DFT results

PBEsol predicts that gadolinium at the barium position (GdBa) in cubic barium stannate (25% Gd) has a lattice constant a of 4.138 Å and a relative variation of the volume per atom of 1.204 %.

HSE06+D3 gives a sheet of ScBiSb2Se6 (Cm) (2 layers) a calculated minimum direct energy gap of 1.157 eV and a direction-averaged hole mass mh (harmonic mean) of 0.914 mₑ.

r²SCAN+D3(BJ)-ATM predicts that Pd substituting for Zn in LiNbO3-type ZnSnO3 (R3c) (1 in 8) has a substitution energy E_sub of 3.5 eV.

HSE06 predicts that a MgZr2(10-11) slab (#12) (10.9 Å film) has a calculated band-gap energy of 0.0 eV.

PBEsol gives the (101) surface of Ta2NbAl2 (P4/mbm) (12.4 Å film) an E_vac − EF of 4.0 eV.

LDA predicts that chlorine at the oxygen position (ClO) (site 3 of 3) in Ag9Ge2O8I (#12) (1 in 16) has a mean density of states in a window of roughly ±0.4 eV centred on EF of 0.079 states/eV per atom.

PBEsol predicts that yttrium at the tungsten position (YW) in WAl5 (#182) (1 in 8) has a mean density of states in a window of roughly ±0.4 eV centred on EF of 0.273 states/eV per atom.

SG4 gives a neutral missing indium atom (VIn) in Nb2In (#139) (27-atom cell) a mean density of states in a window of roughly ±0.4 eV centred on EF of 0.896 states/eV per atom.